DFT results

* ZnIn3AsTe4 [P1], P1 order with 44% unlike pairs: hybrid DFT (HSE06) mass density 5.557 g/cm^3, mean NN distance 2.650 Å, unit-cell edge length a 7.581 Å, unit-cell edge length b 7.588 Å, unit-cell parameter c 11.60 Å
* In2Al4N3Sb3 [Cm]: DFT (r2SCAN) mass density 4.872 g/cm^3, mean NN distance 2.200 Å, unit-cell edge length a 16.58 Å, unit-cell edge length b 3.327 Å, unit-cell parameter c 9.445 Å, ∠(a, c) of the conventional cell 103.0 deg
* Al4RhCo5WTi [Pmmm, orthorhombic]: DFT (PBEsol) mass density 8.258 g/cm^3, mean NN distance 2.474 Å, unit-cell edge length a 2.857 Å, unit-cell edge length b 4.222 Å, unit-cell parameter c 12.29 Å, average of the 14 shortest interatomic distances from the Rh site 2.726 Å
* Cu6SbVTe8 [P-4m2, tetragonal]: DFT (r2SCAN) mass density 6.439 g/cm^3, mean NN distance 2.614 Å, unit-cell edge length a 8.316 Å, unit-cell parameter c 5.872 Å, average of the 10 shortest interatomic distances from the Sb site 2.908 Å